aqueous [Ba(C5H7O2)(H2O)6]⁺, dodecahedral, singlet, ligand bound by 2 carbonyl O; ligand, in any protonation state: acetylacetonate; B3LYP-D4/C-PCM with 12 explicit outer waters; mean bond length from Ba to the ligand's carbonyl O: 2.748 Å; mean Ba–O(aqua) distance: 2.877 Å; number of solute–outer water hydrogen bonds with the solute as donor: 10; number of H-bonds accepted by the solute from the outer waters: 7